Computed values

According to DFT (PBEsol), NaCaP (P4/nmm, #129) has a me* of 0.25 m₀.
At the hybrid DFT (HSE06) level, AuZn2AlTe4 (I-42m) shows a me* of 0.11 m₀.
According to DFT (r2SCAN), RbLiAg2Te2 (P-3m1) has a me* of 0.14 m₀.
At the r2SCAN+D3(BJ) level, SrTl2O2 (R-3m, #166) shows a me* of 0.26 m₀.
At the DFT (PBEsol) level, PbLu2O4 (Cmcm, #63) shows a me* of 0.42 m₀.
According to r2SCAN+D3(BJ), In4AlP4As (Imm2) has a me* of 0.10 m₀.
At the DFT (r2SCAN) level, Cd6Be2Se5Te3 (P3m1, #156) shows a me* of 0.12 m₀.
At the mTASK level, Ba2Lu2O5 (P4/mmm, #123) shows a me* of 0.69 m₀.
At the LAK level, PbAl2HfSe6 (R-3, #148) (remark: doubtful) shows a me* of 0.69 m₀.
According to DFT-LDA, Zn2PbGeP4 (I-4, #82) has a me* of 0.33 m₀.
According to TASK, CrCdGaF6 (P312) has a me* of 2.82 m₀.
According to DFT (PBEsol), NaAlSe2 (P-3m1) has a me* of 0.39 m₀.
At the DFT (PBEsol) level, Rb2SrSnTe4 (I-42m, #121) shows a me* of 0.36 m₀.
At the DFT (r2SCAN) level, YPdAs (F-43m, #216) (remark: doubtful) shows a me* of 0.08 m₀.
At the hybrid DFT (HSE06) level, Mg2PbGeSb4 (I-4, #82) shows a me* of 0.05 m₀.
At the r2SCAN+SOC level, LiAgGa2Se4 (I-4, #82) shows a me* of 0.18 m₀.
According to HISS, AgCuTl2S4 (I-42m, #121) has a me* of 0.10 m₀.
According to DFT (r2SCAN), Cu2MgSiS3Te (Cm, #8) has a me* of 0.31 m₀.
At the DFT (PBEsol) level, KZn2AlO4 (I-42m) shows a me* of 0.28 m₀.
At the DFT (r2SCAN) level, SrPbCdO2ICl (Cm) shows a me* of 0.80 m₀.
At the HISS level, MgHg3S2SeTe (Cm, #8) shows a me* of 0.10 m₀.
At the r2SCAN-L level, SrMgNH (R3m) shows a me* of 0.52 m₀.
According to hybrid DFT (HSE06), MgZn2WO6 (R3, #146) has a me* of 1.38 m₀.
At the DFT (r2SCAN) level, CsKLi2ZrS4 (P2, #3) (remark: doubtful) shows a me* of 1.45 m₀.
At the r2SCAN+D3(BJ) level, Sr2MgB2S6 (C2/m, #12) shows a me* of 0.82 m₀.
At the TASK level, LaGaSe2 (Pmn21, #31) shows a me* of 0.51 m₀.
At the DFT (r2SCAN) level, Mg2Ge2AsP3 (C2, #5) (remark: doubtful) shows a me* of 0.40 m₀.
At the DFT (r2SCAN) level, ordered AlP0.8Sb0.2 (I-4m2, #119) (remark: doubtful) shows a me* of 0.36 m₀.
At the DFT (r2SCAN) level, Lu4Cu4O4SSe3 (P4mm, #99) shows a me* of 0.24 m₀.
According to DFT (PBEsol), RbLaSeTe (R3m, #160) has a me* of 0.58 m₀.
At the DFT-LDA level, Al7P5As2 (R3m, #160) shows a me* of 0.32 m₀.
At the DFT-LDA level, Sr3Sc2O5S (P4/mmm, #123) shows a me* of 0.58 m₀.